formula  system  method  remark  result
a-Al2O3 with an OH site density of 7.2 sites/nm²  reaction O-H* + WCl5 → O-WCl4* + HCl at a full inhibitor layer of (dimethylamino)trimethylsilane (bound by SiMe3(NMe2) + H* → SiC3H9* + C2H7N; 2.7 per nm²), less one molecule per cell,, 1.11 nm² surface unit cell, gas-phase pressure of 10 Pa  transition-state theory on r2SCAN+rVV10  not checked against measurements; an unconfirmed saddle; one patch of a glass that a learned potential made; the slab has a lower form; with estimated vibrations  log10 of the net rate per site in s⁻¹, ignoring competing reactions (250 °C) 4.1; log10 of the net rate per site in s⁻¹, ignoring competing reactions (400 °C) 4.0; log10 of the net rate per site in s⁻¹, ignoring competing reactions (550 °C) 4.0
bare copper(111)  reaction benzotriazole → C6H4N3* + H* (by N-H scission), 0.88 nm² surface unit cell, gas-phase pressure of 10 Pa  transition-state theory on r2SCAN+rVV10  this method missed its lab check on sticking probabilities; assumes that the H is carried off  log10 of the net rate per site in s⁻¹, ignoring competing reactions (150 °C) 4.3; log10 of the net rate per site in s⁻¹, ignoring competing reactions (250 °C) 3.9; log10 of the net rate per site in s⁻¹, ignoring competing reactions (350 °C) 3.3; log10 of the net rate per site in s⁻¹, ignoring competing reactions (450 °C) 2.9